Calculated properties

Q: What does a test of r2SCAN+U's magnetic order (no splitting calculated) give for Ba<sub>4</sub>Nd<sub>4</sub>Cu<sub>4</sub>MnTi<sub>3</sub>O<sub>22</sub> (space group P4mm, no. 99) (remark: not an altermagnet)?
A: The mean AM spin splitting at the HSE06 level is 0.000 eV.

Q: What does r2SCAN give for Ba<sub>6</sub>Au<sub>3</sub>In (space group P2<sub>1</sub>/m, no. 11)?
A: The compression modulus is 20 GPa.